Compound	Symmetry	System	Theory	Result
half-Heusler RuNbSb	F-43m, no. 216	-	r2SCAN	lattice thermal conductivity along the most conductive direction at 300 K (BTE, r2SCAN) 23.48 W m-1 K-1; lattice thermal conductivity enhancement on isotopic purification at 300 K (r2SCAN) 3.54 %
NdZnAsO	P4/nmm	-	r2SCAN	lattice thermal conductivity along the most conductive direction at 300 K (BTE, r2SCAN) 7.79 W m-1 K-1
AlInAg2Se2S2	C2, no. 5	-	r2SCAN	lattice thermal conductivity along the most conductive direction at 300 K (BTE, r2SCAN) 0.63 W m-1 K-1
calcium bismuth fluoride Ca2BiF	P21/c, no. 14	-	r2SCAN	lattice thermal conductivity along the most conductive direction at 300 K (BTE, r2SCAN) 1.47 W m-1 K-1
lithium barium antimonide LiBaSb	P63/mmc, no. 194	-	r2SCAN+rVV10	lattice thermal conductivity along the most conductive direction at 300 K (BTE, r2SCAN) 3.89 W m-1 K-1
Mg2HgTe3	Imm2	temperature: 300	r2SCAN+rVV10	lattice thermal conductivity along the most conductive direction at 300 K (BTE, r2SCAN) 2.10 W m-1 K-1; κL (avg., isotopically pure, 300 K, r2SCAN-BTE) 1.67 W m-1 K-1; 4ph scattering rate Γ_4ph normalised by the total rate for heat-carrying modes at 300 K (BTE with r2SCAN force constants) 28.5 %; phonon MFP at 50% of cumulative κL at 300 K from the Boltzmann transport equation with r2SCAN 68.8 nm; lattice thermal conductivity along the a axis at 300 K from the Boltzmann transport equation with r2SCAN 2.10 W m-1 K-1; b-axis κl at T = 300 K obtained by solving the BTE with the r²SCAN functional 1.38 W m-1 K-1
barium antimonide BaSb	P-62m, no. 189	-	r2SCAN	lattice thermal conductivity along the most conductive direction at 300 K (BTE, r2SCAN) 2.09 W m-1 K-1
copper magnesium indium sulfide CuMg2InS4	I-42m, no. 121	-	r2SCAN	lattice thermal conductivity along the most conductive direction at 300 K (BTE, r2SCAN) 8.99 W m-1 K-1